{"compound": "monoclinic Ag2In5Y4", "space_group": "#10", "method": "r2SCAN meta-GGA", "elastic constant C44 [GPa]": 39.9, "elastic constant C55 [GPa]": 30.7, "elastic constant C66 [GPa]": 40.9, "elastic constant C15 [GPa]": -4.5, "elastic constant C25 [GPa]": 4.1, "elastic constant C35 [GPa]": -0.5}
{"compound": "orthorhombic Ba4Cu3Pd", "space_group": "#25", "method": "r2SCAN meta-GGA", "elastic constant C11 [GPa]": 42.3, "elastic constant C12 [GPa]": 11.7, "elastic constant C13 [GPa]": 16.1, "elastic constant C22 [GPa]": 42.6, "elastic constant C23 [GPa]": 15.3, "elastic constant C33 [GPa]": 15.2}
{"compound": "CsCuAlF6", "space_group": "Pnma", "method": "r2SCAN meta-GGA", "elastic constant C44 [GPa]": 1.6, "elastic constant C55 [GPa]": 25.9, "elastic constant C66 [GPa]": 15.2}
{"compound": "C4H10N4O6", "space_group": "P21/c", "method": "r2SCAN+rVV10", "elastic constant C44 [GPa]": 4.5, "elastic constant C55 [GPa]": 19.5, "elastic constant C66 [GPa]": 10.5, "elastic constant C15 [GPa]": 18.1, "elastic constant C25 [GPa]": 12.3, "elastic constant C35 [GPa]": 4.7}
{"compound": "triclinic Ga2MnS3Se", "space_group": "#1", "method": "r2SCAN meta-GGA", "elastic constant C45 [GPa]": -0.3, "elastic constant C46 [GPa]": -0.6, "elastic constant C56 [GPa]": 0.6}
{"compound": "tetragonal GeRh4SnZn2", "space_group": "#123", "method": "r2SCAN meta-GGA", "elastic constant C11 [GPa]": 288, "elastic constant C12 [GPa]": 134, "elastic constant C13 [GPa]": 179, "elastic constant C33 [GPa]": 236, "elastic constant C44 [GPa]": 89.4, "elastic constant C66 [GPa]": 103}
{"compound": "monoclinic Ca4Mg3Zn2", "space_group": "#12", "method": "r2SCAN meta-GGA", "elastic constant C46 [GPa]": -4.4}
{"compound": "monoclinic Bi2GeLa6Te3", "space_group": "#12", "method": "r2SCAN+rVV10", "elastic constant C44 [GPa]": 61.2, "elastic constant C55 [GPa]": 25.8, "elastic constant C66 [GPa]": 21.7, "elastic constant C15 [GPa]": 18.3, "elastic constant C25 [GPa]": -9.2, "elastic constant C35 [GPa]": -6.7}
{"compound": "tetragonal HfIr2Pd", "space_group": "#123", "method": "r2SCAN meta-GGA", "elastic constant C11 [GPa]": 411, "elastic constant C12 [GPa]": 172, "elastic constant C13 [GPa]": 205, "elastic constant C33 [GPa]": 386, "elastic constant C44 [GPa]": 181, "elastic constant C66 [GPa]": 174}
{"compound": "triclinic C7H10Al3FNO12P3", "space_group": "#2", "method": "r2SCAN+rVV10", "elastic constant C11 [GPa]": 74.8, "elastic constant C12 [GPa]": 35.9, "elastic constant C13 [GPa]": 38.3, "elastic constant C22 [GPa]": 116, "elastic constant C23 [GPa]": 36.8, "elastic constant C33 [GPa]": 85.0}
{"compound": "MgTi2S4", "space_group": "C2/m", "method": "r2SCAN meta-GGA", "elastic constant C46 [GPa]": -3.2}
{"compound": "orthorhombic BF8N", "space_group": "#57", "method": "r2SCAN+rVV10", "elastic constant C11 [GPa]": 19.6, "elastic constant C12 [GPa]": 16.4, "elastic constant C13 [GPa]": 15.1, "elastic constant C22 [GPa]": 34.8, "elastic constant C23 [GPa]": 23.2, "elastic constant C33 [GPa]": 29.3}
{"compound": "monoclinic HO5Rb5Si", "space_group": "#12", "method": "r2SCAN meta-GGA", "elastic constant C46 [GPa]": 0.0}
{"compound": "Ni7AlAs2", "space_group": "I4/mmm", "method": "r2SCAN meta-GGA", "elastic constant C11 [GPa]": 244, "elastic constant C12 [GPa]": 139, "elastic constant C13 [GPa]": 158, "elastic constant C33 [GPa]": 232, "elastic constant C44 [GPa]": 103, "elastic constant C66 [GPa]": 95.7}
{"compound": "WRu3", "space_group": "Pmm2", "method": "r2SCAN meta-GGA", "elastic constant C11 [GPa]": 547, "elastic constant C12 [GPa]": 202, "elastic constant C13 [GPa]": 220, "elastic constant C22 [GPa]": 635, "elastic constant C23 [GPa]": 193, "elastic constant C33 [GPa]": 569}
{"compound": "tetragonal Ge2LaMn2", "space_group": "#139", "method": "r2SCAN meta-GGA", "elastic constant C11 [GPa]": 163, "elastic constant C12 [GPa]": 33.7, "elastic constant C13 [GPa]": 48.5, "elastic constant C33 [GPa]": 127, "elastic constant C44 [GPa]": 61.2, "elastic constant C66 [GPa]": 54.2}
{"compound": "monoclinic N2STe2Y4", "space_group": "#12", "method": "r2SCAN meta-GGA", "elastic constant C46 [GPa]": -7.7}
{"compound": "monoclinic AgNSr6", "space_group": "#12", "method": "r2SCAN+rVV10", "elastic constant C46 [GPa]": -2.0}
{"compound": "monoclinic Ba2O6PaY", "space_group": "#12", "method": "r2SCAN meta-GGA", "elastic constant C46 [GPa]": 0.2}
{"compound": "rhombohedral Bi6O12Ta", "space_group": "#148", "method": "r2SCAN meta-GGA", "elastic constant C11 [GPa]": 118, "elastic constant C12 [GPa]": 61.6, "elastic constant C13 [GPa]": 40.5, "elastic constant C33 [GPa]": 168, "elastic constant C44 [GPa]": 30.4, "elastic constant C14 [GPa]": 12.6}
{"compound": "trigonal K3NaO6Se2", "space_group": "#164", "method": "r2SCAN meta-GGA", "elastic constant C11 [GPa]": 68.2, "elastic constant C12 [GPa]": 24.4, "elastic constant C13 [GPa]": 17.7, "elastic constant C33 [GPa]": 49.3, "elastic constant C44 [GPa]": 11.0, "elastic constant C14 [GPa]": 1.6}
{"compound": "TaNbB3", "space_group": "Cmcm", "method": "r2SCAN meta-GGA", "elastic constant C44 [GPa]": 230, "elastic constant C55 [GPa]": 262, "elastic constant C66 [GPa]": 255}
{"compound": "tetragonal In5SrY4", "space_group": "#123", "method": "r2SCAN meta-GGA", "elastic constant C11 [GPa]": 59.9, "elastic constant C12 [GPa]": 50.3, "elastic constant C13 [GPa]": 45.7, "elastic constant C33 [GPa]": 67.5, "elastic constant C44 [GPa]": 42.4, "elastic constant C66 [GPa]": 44.4}
{"compound": "tetragonal AlAu2Mg", "space_group": "#123", "method": "r2SCAN meta-GGA", "elastic constant C11 [GPa]": 183, "elastic constant C12 [GPa]": 62.0, "elastic constant C13 [GPa]": 106, "elastic constant C33 [GPa]": 132, "elastic constant C44 [GPa]": 54.1, "elastic constant C66 [GPa]": 14.8}
{"compound": "cubic AlCr2Se4", "space_group": "#227", "method": "r2SCAN meta-GGA", "elastic constant C11 [GPa]": 96.2, "elastic constant C12 [GPa]": 64.6, "elastic constant C44 [GPa]": 40.7}
{"compound": "tetragonal GaMg2Sc", "space_group": "#123", "method": "r2SCAN meta-GGA", "elastic constant C11 [GPa]": 83.1, "elastic constant C12 [GPa]": 71.1, "elastic constant C13 [GPa]": 30.1, "elastic constant C33 [GPa]": 109, "elastic constant C44 [GPa]": 56.0, "elastic constant C66 [GPa]": 64.1}
{"compound": "monoclinic GeMg2Pt2", "space_group": "#15", "method": "r2SCAN meta-GGA", "elastic constant C44 [GPa]": 30.5, "elastic constant C55 [GPa]": 35.4, "elastic constant C66 [GPa]": 60.7, "elastic constant C15 [GPa]": -17.7, "elastic constant C25 [GPa]": 0.4, "elastic constant C35 [GPa]": -12.9}
{"compound": "tetragonal Ga2Mg4Y", "space_group": "#136", "method": "r2SCAN meta-GGA", "elastic constant C11 [GPa]": 66.6, "elastic constant C12 [GPa]": 43.5, "elastic constant C13 [GPa]": 45.9, "elastic constant C33 [GPa]": 90.4, "elastic constant C44 [GPa]": 43.7, "elastic constant C66 [GPa]": 33.4}
{"compound": "monoclinic Mg2PtSn2", "space_group": "#12", "method": "r2SCAN meta-GGA", "elastic constant C44 [GPa]": 3.2, "elastic constant C55 [GPa]": 30.6, "elastic constant C66 [GPa]": 22.8, "elastic constant C15 [GPa]": -2.7, "elastic constant C25 [GPa]": -5.7, "elastic constant C35 [GPa]": -6.1}
{"compound": "monoclinic I2Se2Th", "space_group": "#12", "method": "r2SCAN+rVV10", "elastic constant C44 [GPa]": 6.6, "elastic constant C55 [GPa]": 2.7, "elastic constant C66 [GPa]": 14.2, "elastic constant C15 [GPa]": -1.1, "elastic constant C25 [GPa]": -1.2, "elastic constant C35 [GPa]": -1.1}
{"compound": "triclinic Br10RhTb6", "space_group": "#2", "method": "r2SCAN+rVV10", "elastic constant C45 [GPa]": 3.5, "elastic constant C46 [GPa]": -1.4, "elastic constant C56 [GPa]": -0.5}
{"compound": "monoclinic AsGe2S3Sc6", "space_group": "#12", "method": "r2SCAN meta-GGA", "elastic constant C46 [GPa]": -10.1}